Calculated properties

formula & symmetry & case & functional & remark & result \\
\hline
KTl3Cr2V2Cl10F2 & P1 & - & HSE06 & - & calculated direct gap Eg^dir 2.59 eV; calculated electronic band gap Eg with SOC included 2.56 eV \\
CsRbAuTl2In4 & P4/nmm & - & r²SCAN+rVV10 & - & volume 31.8 Å3/atom \\
MgTiTeO6 & P312 & - & PBE0 & - & calculated direct gap Eg^dir 5.07 eV; calculated electronic band gap Eg with SOC included 4.98 eV; density 4.89 g/cm³ \\
ZnH(OH) & P21 & neutral Zn vacancy & r²SCAN+rVV10 & - & net magnetic moment of the vacancy supercell relative to the pristine supercell 0.00 μB \\
Cs2LiPO4 & Cmc2_1 & - & HSE06 & - & calculated band gap Eg 6.30 eV \\
CdAl2Te4 & Pmn2_1 & - & derived from a search for surface states (r²SCAN+rVV10) & - & bulk bandgap retention at the surface with a semilocal functional 99 % \\
CdZnGe2As4 & I-4 & (100) slab & r2SCAN & - & surface energy per unit area 0.66 J/m2 \\
Ba3YCu4O8 & P4/mmm & native oxygen interstitial & r2SCAN & - & binding energy of an extra oxygen atom to the host lattice 0.98 eV; relaxation volume of one O interstitial -1.2 Å³; Δμ_tot of the cell upon incorporation of a single O atom -0.26 μB; magnitude of the volume change on inserting one O atom 1.2 Å³ \\
Ba2La3As2S3 & I4/mmm & - & r2SCAN & - & incompressibility 59 GPa \\
AgAl(NH3)F4 & P2_1 & - & r²SCAN+rVV10 & - & self-trapping energy of the hole polaron 0.74 eV; self-trapped hole (STH) level above Ev 1.62 eV \\
Ga8Ti7WO28 & P1 & - & HSE06 & - & E_f -2.44 eV/atom \\
BiVO3 & R3c & - & r2SCAN & - & volume 12.3 Å3/atom \\
La2IrAs2 & P6_3/mmc & - & r²SCAN+rVV10 & - & incompressibility 100 GPa \\
Zn3Be4O7 & Cmc21 & - & DD-RSH-CAM with spin-orbit coupling & - & calculated minimum direct energy gap less the fundamental gap with the dielectric-dependent range-separated hybrid DD-RSH-CAM 0.00 eV \\
Zn6Ti13O32 & P2/m & - & HSE06 & - & E_f -2.73 eV/atom \\
Ni5Zn3Ga2 & C2/m & - & r2SCAN & - & modulus of elasticity in shear 63 GPa; Young's modulus E 169 GPa \\
BaPtGe & P2_13 & (110) slab & r2SCAN & - & work function 2.22 eV \\
Mn3Co & P4/mmm & (112) slab & r2SCAN & - & surface energy per unit area 2.07 J/m2 \\
Ni3Se8 & R-3 & - & r2SCAN & - & incompressibility 62 GPa \\
Cu16Ta3Nb12WO48 & P2 & - & r2SCAN & - & volume 13.7 Å3/atom \\
Be3CdPo4 & I-42m & - & r2SCAN & - & magnetization M 0.00 μB per atom \\
GaSn2TaO6 & R3 & neutral tantalum vacancy & r2SCAN & unsure & net magnetic moment of the vacancy supercell relative to the pristine supercell 0.00 μB \\
RbCa2Cl5 & C2/m & - & HSE06 & - & calculated direct gap Eg^dir 6.90 eV \\
Mg4MnTe5 & I-4 & (210) slab, against: CdTe & r²SCAN+rVV10 & - & E_vac − E_VBM (semilocal DFT) 5.78 eV; electron affinity (semilocal DFT) 3.49 eV \\